Calculated properties

Task: estimate the GGA-PBEsol result for Sr₂PdPtAu₂Al₄ (Amm2) (on the lattice of Ca2PdPtAu2Al4).
Answer: average DOS within approximately ±0.2 eV of the Fermi level 0.486 states/eV per atom

Task: estimate the HSE result for Ta₇Ni (I4/mmm).
Answer: average DOS within approximately ±0.2 eV of the Fermi level 0.592 states/eV per atom

Q: What does HSE give for Sc6AlSn (P4/mmm) (+4.5% shear strain between [001] and [100]) (remark: doubtful: the cells may differ in a second way, such as a distortion that only some of them made, so their differences needn't come from the stated change)?
A: The average DOS within approximately ±0.2 eV of the Fermi level is 1.161 states/eV per atom, the elastic strain energy is 5.416 meV atom⁻¹ and the shearing stress is 2.110 GPa.

Q: What does GGA-PBEsol give for Ta₈Ru (I4/mmm)?
A: The average DOS within approximately ±0.2 eV of the Fermi level is 0.993 states/eV per atom.